bare TiN(100), reaction [C5HF6O2]* + Mo(CO)6 → [C5HF6O2]Mo(CO)5* + CO at a full inhibitor layer of hexafluoroacetylacetone (enol) (bound by Hhfac → C5HO2F6* + ½ H2; 2.8 per nm²), 1.78 nm² cell / optB88-vdW//r2SCAN+rVV10 (remark: not checked against measurements; from a constrained structure, not a true saddle; its electronic state is in doubt) / activation energy from the adsorbed state 5.04 eV
Cl/Si(100)-(2×1) at one Cl per dimer atom, reaction Hf(NEtMe)4 → Hf(NEtMe)3* + NEtMe* (opening one of the surface's Si-Si bonds; Hf(NEtMe)4 = tetrakis(ethylmethylamido)hafnium), 1.18 nm² supercell / optB88-vdW//r2SCAN+rVV10 (remark: r2SCAN+rVV10 missed its lab check on barriers; a higher saddle may lie on the way; a lower path may exist; an electron probably moves on adsorption; crowded by its periodic images) / activation energy from the adsorbed state 3.14 eV